DFT results

SrTiIr [No. 129]
functional: r2SCAN meta-GGA
formation energy: -0.58 eV per atom

HgZn3Se2Te2 [R3m], +2% uniaxial strain along [1-100]
functional: WC
theoretical band gap: 0.00 eV

In3S2 [R-3m], on the lattice of Sc3S2
functional: HSE06 hybrid DFT
lowest optical phonon at the zone centre (negative if imaginary): 80.21 cm⁻¹

Ga$_{2}$SeTe$_{2}$ [No. 166]
functional: r2SCAN+rVV10
remark: doubtful: it relaxed to a cell whose proportions differ from the given one's by over 8%
elastic constant C33: 32.82 GPa
elastic constant C44: 10.21 GPa
Poisson's ratio (Hill average): 0.345

LaFe$_{2}$C$_{2}$ [No. 139], ε$_{biax}$ = +3% in the (001) plane
functional: HSE06 hybrid DFT
density of states within about 0.2 eV of the Fermi level: 0.293 states/eV per atom
energy relative to the unstrained cell: 28.37 meV/atom
mean in-plane stress, positive in tension: 12.42 GPa

tetradymite-type Bi$_{2}$Te$_{2}$Se, [1-100] axis strained uniaxially by -3%
functional: evGW@r2SCAN
theoretical smallest direct gap: 0.755 eV
lab value: Bi2Te2Se (R-3m): band gap 0.3 eV (n-type)

Y2In2Se5S [Cm]
functional: rVV10
electron effective mass: 0.16 electron masses

BaAu$_{2}$O$_{4}$ [No. 88]
functional: EV93
theoretical smallest direct gap: 1.737 eV

TiCuAl$_{2}$ [No. 99]
functional: PET-OMat-S (machine-learned potential)
formation energy: -0.21 eV per atom

Ga$_{3}$Al$_{2}$N$_{2}$As$_{3}$ [No. 119]
functional: r2SCAN meta-GGA
formation energy: -0.42 eV per atom

delafossite CuInO2 [R-3m], +1.2% shear strain between [11-20] and [1-100]
functional: HSE06 hybrid DFT
lowest optical phonon at the zone centre (negative if imaginary): 125.8 cm⁻¹

MoZr2TiN4 [Cmmm]
functional: r2SCAN meta-GGA
formation energy: -1.50 eV per atom

ditungsten nitride [No. 194], ε$_{biax}$ = -0.8% in the (0001) plane
functional: r2SCAN meta-GGA
theoretical band gap: 0.00 eV

VNbP$_{2}$ [No. 164]
functional: DFT (PBEsol)
volume: 14.3 Å³ per atom

KInP$_{2}$S$_{6}$ [No. 44]
functional: vdW-DF3-opt1
remark: doubtful
electron effective mass: 0.52 electron masses

K$_{5}$LiO$_{2}$Po [No. 123]
functional: DD-RSH-CAM
theoretical smallest direct gap: 3.022 eV